WMo14Al (P4/mmm, no. 123) / r²SCAN / imaginary dielectric function ε_2 (interband only) at 0.5 eV: 90 / imaginary dielectric function ε_2 (interband only) at 0.75 eV: 59 / imaginary dielectric function ε_2 (interband only) at 1 eV: 86 / imaginary dielectric function ε_2 (interband only) at 1.25 eV: 46 / imaginary dielectric function ε_2 (interband only) at 1.5 eV: 33 / imaginary dielectric function ε_2 (interband only) at 2 eV: 30
LaZn (Cmcm, no. 63) / r²SCAN / first-neighbor distance r(Zn–Zn): 2.71 angstrom / NN La–Zn separation: 3.18 angstrom
Ba4CaCl10 (R-3m) / r2SCAN+rVV10 / average volume of barium atoms by Bader partitioning: 26.2 Å^3 / average volume of calcium atoms by Bader partitioning: 14.2 Å^3 / average volume of chlorine atoms by Bader partitioning: 32.5 Å^3
V2W4Mo3 (P-3m1, no. 164) / r²SCAN / imaginary dielectric function ε_2 (interband only) at 0.5 eV: 48 / imaginary dielectric function ε_2 (interband only) at 0.75 eV: 36 / imaginary dielectric function ε_2 (interband only) at 1 eV: 41 / imaginary dielectric function ε_2 (interband only) at 1.25 eV: 38 / imaginary dielectric function ε_2 (interband only) at 1.5 eV: 34 / imaginary dielectric function ε_2 (interband only) at 2 eV: 26